First-principles data

When an O atom (bonded to 1 Ga and 3 Zn; 3.63 Å from the defect) at an O vacancy holding one H (charge -1; as H on metal; the missing O was bonded to 2 Ga and 2 Zn; nearest metals Ga at 1.1 Å, Ga at 1.7 Å, Zn at 2.3 Å, Zn at 2.4 Å and Zn at 3.5 Å) in amorphous gallium zinc oxide with an atomic Ga:Zn ratio of 1:1 is calculated with HSE06 on r2SCAN geometries (remark: such values missed their lab check; a learned potential made the glass; metals trap two of the electrons; the sign means little, as η is near 1), the electric quadrupole coupling constant C_Q of the O-17 nucleus is -2.48 MHz.

When an O atom (bonded to 2 Ga and 1 Zn; 3.88 Å from the defect) at interstitial H (charge +1; as a hydroxyl; nearest metals Ga at 2.3 Å, Zn at 2.5 Å, Zn at 2.5 Å, Ga at 2.9 Å and Ga at 3.1 Å) in amorphous gallium zinc oxide with an atomic Ga:Zn ratio of 2:1 is calculated with r2SCAN (remark: such values missed their lab check; a learned potential made the glass), the electric quadrupole coupling constant C_Q of the O-17 nucleus is 5.09 MHz and the EFG asymmetry parameter η is 0.72.

We ran LAK on r2SCAN geometries on an O atom (bonded to 4 Zn; 3.45 Å from the defect) at an O vacancy (charge +2; the missing O was bonded to 1 In and 3 Zn; nearest metals Zn at 1.6 Å, Zn at 2.2 Å, Zn at 2.2 Å, In at 3.2 Å and In at 3.3 Å) in amorphous indium zinc oxide with an atomic In:Zn ratio of 1:2 (remark: such values missed their lab check; a learned potential made the glass; includes a lasting rearrangement of the glass) and found that its electric quadrupole coupling constant C_Q of the O-17 nucleus is -1.57 MHz.

We ran LAK on r2SCAN geometries on an O atom (bonded to 1 Ga and 2 Zn; 3.35 Å from the defect) at interstitial H (charge +1; as a hydroxyl; nearest metals Ga at 2.3 Å, Ga at 2.5 Å, Zn at 2.6 Å, Ga at 2.6 Å and Zn at 3.1 Å) in amorphous gallium zinc oxide with an atomic Ga:Zn ratio of 5:1 (remark: such values missed their lab check; a learned potential made the glass) and found that its electric quadrupole coupling constant C_Q of the O-17 nucleus is 3.15 MHz.

We ran r2SCAN on an O atom (bonded to 2 In and 2 Ga; 2.91 Å from the defect) at an O vacancy holding one H (charge -1; as H on metal; the missing O was bonded to 1 In and 2 Ga; nearest metals Ga at 1.7 Å, Ga at 1.9 Å, In at 1.9 Å, In at 3.2 Å and In at 3.3 Å) in amorphous indium gallium oxide with an atomic In:Ga ratio of 2:1 (remark: such values missed their lab check; a learned potential made the glass; it may ionize in a larger cell; metals trap two of the electrons, and in HSE06 such forms are almost never as stable as charge +1) and found that its electric quadrupole coupling constant C_Q of the O-17 nucleus is 1.86 MHz and its EFG asymmetry parameter η is 0.61.

When an O atom (bonded to 1 In and 2 Ga; 2.96 Å from the defect) at an O vacancy holding one H (charge +1; as H on metal; the missing O was bonded to 3 Ga; nearest metals Ga at 1.9 Å, Ga at 2.1 Å, Ga at 2.4 Å, Ga at 3.4 Å and Ga at 3.6 Å) in amorphous indium gallium oxide with an atomic In:Ga ratio of 1:5 is calculated with LAK on r2SCAN geometries (remark: such values missed their lab check; a learned potential made the glass; includes a lasting rearrangement of the glass), the electric quadrupole coupling constant C_Q of the O-17 nucleus is 4.01 MHz.

We ran r2SCAN on an O atom (bonded to 2 In and 2 Ga; 3.75 Å from the defect) at interstitial H (charge +1; as a hydroxyl; nearest metals Ga at 2.4 Å, Ga at 2.5 Å, In at 3.0 Å, Ga at 3.2 Å and Ga at 3.3 Å) in amorphous indium gallium oxide with an atomic In:Ga ratio of 1:2 (remark: such values missed their lab check; a learned potential made the glass; includes a lasting rearrangement of the glass) and found that its electric quadrupole coupling constant C_Q of the O-17 nucleus is -2.11 MHz and its EFG asymmetry parameter η is 0.75.

When an O atom (bonded to 2 In and 2 Zn; 3.12 Å from the defect) at interstitial H (charge -1; as a hydroxyl; nearest metals In at 2.2 Å, Zn at 2.3 Å, Zn at 2.3 Å, Zn at 2.5 Å and Zn at 2.8 Å) in amorphous indium zinc oxide with an atomic In:Zn ratio of 1:1 is calculated with r2SCAN (remark: such values missed their lab check; a learned potential made the glass; it may ionize in a larger cell; metals trap two of the electrons, and in HSE06 such forms are almost never as stable as charge +1), the electric quadrupole coupling constant C_Q of the O-17 nucleus is 3.73 MHz and the EFG asymmetry parameter η is 0.66.

We ran r2SCAN on an O atom (bonded to 2 In and 2 Zn; 3.99 Å from the defect) at interstitial H (charge -1; as H on metal; nearest metals In at 1.8 Å, Zn at 1.8 Å, Zn at 2.8 Å, Zn at 2.9 Å and Zn at 3.0 Å) in amorphous indium zinc oxide with an atomic In:Zn ratio of 1:5 (remark: such values missed their lab check; a learned potential made the glass; usually not the lowest form at this charge) and found that its electric quadrupole coupling constant C_Q of the O-17 nucleus is -2.28 MHz and its EFG asymmetry parameter η is 0.33.

When an O atom (bonded to 4 In; 3.50 Å from the defect) at interstitial H (charge -1; as H on metal; nearest metals In at 1.9 Å, In at 2.0 Å, Zn at 2.5 Å, Zn at 2.8 Å and In at 3.0 Å) in amorphous indium zinc oxide with an atomic In:Zn ratio of 2:1 is calculated with LAK on r2SCAN geometries (remark: such values missed their lab check; a learned potential made the glass; usually not the lowest form at this charge), the electric quadrupole coupling constant C_Q of the O-17 nucleus is 1.26 MHz.

When an O atom (bonded to 1 In and 3 Zn; 2.81 Å from the defect) at an O vacancy with one H 3.9 Å away (charge -1; as H on metal; the missing O was bonded to 1 In and 3 Zn; the metals nearest to the vacant site are Zn at 1.5 Å, Zn at 1.7 Å, Zn at 1.8 Å, Zn at 2.6 Å and Zn at 2.9 Å) in amorphous indium zinc oxide with an atomic In:Zn ratio of 1:3 is calculated with LAK on r2SCAN geometries (remark: such values missed their lab check; a learned potential made the glass; metals trap two of the electrons, and in HSE06 such forms are almost never as stable as charge +1), the electric quadrupole coupling constant C_Q of the O-17 nucleus is -1.40 MHz.

We ran r2SCAN on an O atom (bonded to 2 Ga and 1 Zn; 3.62 Å from the defect) at an O vacancy (charge +2; the missing O was bonded to 2 In, 1 Ga and 1 Zn; nearest metals In at 2.3 Å, In at 2.3 Å, Ga at 2.3 Å, Zn at 2.4 Å and Ga at 3.6 Å) in amorphous oxide with a metal composition of In:Ga:Zn = 3:2:1 (remark: such values missed their lab check; a learned potential made the glass; includes a lasting rearrangement of the glass) and found that its electric quadrupole coupling constant C_Q of the O-17 nucleus is 4.49 MHz and its EFG asymmetry parameter η is 0.41.

When an O atom (bonded to 2 In and 1 Zn at 1.89 to 2.08 Å) in amorphous oxide with a metal composition of In:Ga:Zn = 2:1:3 (defect-free, quenched sample 6) is calculated with LAK on r2SCAN geometries (remark: such values missed their lab check; a learned potential made the glass), the electric quadrupole coupling constant C_Q of the O-17 nucleus is 4.38 MHz.

We ran LAK on r2SCAN geometries on an O atom (bonded to 1 In, 1 Ga and 1 Zn; 2.82 Å from the defect) at an O vacancy holding one H (charge +1; as H on metal; the missing O was bonded to 1 In and 2 Ga; nearest metals Ga at 2.1 Å, In at 2.5 Å, Ga at 2.6 Å, Ga at 3.2 Å and Ga at 3.4 Å) in amorphous oxide with a metal composition of In:Ga:Zn = 1:4:1 (remark: such values missed their lab check; a learned potential made the glass) and found that its electric quadrupole coupling constant C_Q of the O-17 nucleus is 5.99 MHz.

We ran r2SCAN with semicore states on an O atom (bonded to 2 In, 1 Ga and 1 Zn at 1.92 to 2.22 Å) in amorphous oxide with a metal composition of In:Ga:Zn = 2:1:2 (defect-free, quenched sample 7) (remark: such values missed their lab check; a learned potential made the glass) and found that its electric quadrupole coupling constant C_Q of the O-17 nucleus is -2.45 MHz.

We ran LAK on r2SCAN geometries on an O atom (bonded to 3 In; 2.86 Å from the defect) at an O vacancy (charge 0; the missing O was bonded to 1 In and 2 Ga; nearest metals In at 1.6 Å, Ga at 1.8 Å, Ga at 2.1 Å, In at 2.9 Å and In at 3.6 Å) in amorphous oxide with a metal composition of In:Ga:Zn = 2:3:1 (remark: such values missed their lab check; a learned potential made the glass) and found that its electric quadrupole coupling constant C_Q of the O-17 nucleus is 5.39 MHz.

When an O atom (bonded to 3 In; 3.11 Å from the defect) at an O vacancy (charge 0; the missing O was bonded to 2 In and 1 Ga; nearest metals In at 1.3 Å, In at 1.9 Å, Ga at 2.6 Å, Zn at 3.1 Å and In at 3.9 Å) in amorphous In-Ga-Zn oxide (In:Ga:Zn = 4:1:1) is calculated with HSE06 on r2SCAN geometries (remark: such values missed their lab check; a learned potential made the glass), the electric quadrupole coupling constant C_Q of the O-17 nucleus is 4.96 MHz.

We ran HSE06 on r2SCAN geometries on an O atom (bonded to 3 In; 3.09 Å from the defect) at an O vacancy (charge +2; the missing O was bonded to 3 In; nearest metals In at 2.3 Å, In at 2.4 Å, In at 2.4 Å, In at 3.2 Å and In at 3.5 Å) in amorphous indium zinc oxide with an atomic In:Zn ratio of 5:1 (remark: such values missed their lab check; a learned potential made the glass) and found that its electric quadrupole coupling constant C_Q of the O-17 nucleus is 5.12 MHz.

When an O atom (bonded to 2 Ga and 2 Zn; 2.53 Å from the defect) at an O vacancy with one H 2.6 Å away (charge -1; as H on metal; the missing O was bonded to 1 Ga and 3 Zn; the metals nearest to the vacant site are Ga at 1.5 Å, Zn at 1.7 Å, Zn at 1.8 Å, Zn at 3.0 Å and Ga at 3.3 Å) in amorphous oxide with a metal composition of In:Ga:Zn = 1:3:2 is calculated with HSE06 on r2SCAN geometries (remark: such values missed their lab check; a learned potential made the glass; metals trap two of the electrons, and in HSE06 such forms are almost never as stable as charge +1; the sign means little, as η is near 1), the electric quadrupole coupling constant C_Q of the O-17 nucleus is 1.78 MHz.

We ran r2SCAN with semicore states on an O atom (bonded to 1 In, 1 Ga and 2 Zn at 1.85 to 2.17 Å) (the higher in coupling of 2 such) in amorphous oxide with a metal composition of In:Ga:Zn = 5:1:3 (defect-free, quenched sample 5) (remark: such values missed their lab check; a learned potential made the glass) and found that its electric quadrupole coupling constant C_Q of the O-17 nucleus is -2.08 MHz.

When an O atom (bonded to 4 Ga; 3.24 Å from the defect) at interstitial H (charge -1; as H on metal; nearest metals Ga at 1.5 Å, In at 2.3 Å, Ga at 3.2 Å, In at 3.3 Å and Ga at 3.3 Å) in amorphous indium gallium oxide with an atomic In:Ga ratio of 1:1 is calculated with HSE06 on r2SCAN geometries (remark: such values missed their lab check; a learned potential made the glass; usually not the lowest form at this charge), the electric quadrupole coupling constant C_Q of the O-17 nucleus is 4.16 MHz.

When an O atom (bonded to 3 Ga; 2.62 Å from the defect) at an O vacancy holding one H (charge -1; as H on metal; the missing O was bonded to 3 Ga; nearest metals Ga at 1.4 Å, Ga at 1.5 Å, Ga at 2.6 Å, Ga at 2.8 Å and Ga at 3.4 Å) in non-crystalline Ga$_{2}$O$_{3}$ is calculated with HSE06 on r2SCAN geometries (remark: such values missed their lab check; a learned potential made the glass; the structure isn't a minimum in HSE06; metals trap two of the electrons), the electric quadrupole coupling constant C_Q of the O-17 nucleus is 4.93 MHz.

We ran HSE06 on r2SCAN geometries on an O atom (bonded to 2 In, 1 Ga and 1 Zn; 3.68 Å from the defect) at interstitial H (charge -1; as a hydroxyl; nearest metals Ga at 2.4 Å, Ga at 2.6 Å, Ga at 2.6 Å, Zn at 2.7 Å and Zn at 2.8 Å) in amorphous oxide with a metal composition of In:Ga:Zn = 1:1:4 (remark: such values missed their lab check; a learned potential made the glass; it may ionize in a larger cell; metals trap two of the electrons, and in HSE06 such forms are almost never as stable as charge +1; includes a lasting rearrangement of the glass) and found that its electric quadrupole coupling constant C_Q of the O-17 nucleus is -1.90 MHz.

We ran HSE06 on r2SCAN geometries on an O atom (bonded to 3 In and 1 Ga; 3.08 Å from the defect) at an O vacancy with one H 2.2 Å away (charge -1; as H on metal; the missing O was bonded to 1 In, 1 Ga and 2 Zn; the metals nearest to the vacant site are Ga at 1.7 Å, Zn at 1.8 Å, Zn at 2.3 Å, In at 2.4 Å and Zn at 2.9 Å) in a-InGaZnO$_{4}$ model prepared by cooling at 3 K/ps (remark: such values missed their lab check; a learned potential made the glass; metals trap two of the electrons, and in HSE06 such forms are almost never as stable as charge +1) and found that its electric quadrupole coupling constant C_Q of the O-17 nucleus is -1.68 MHz.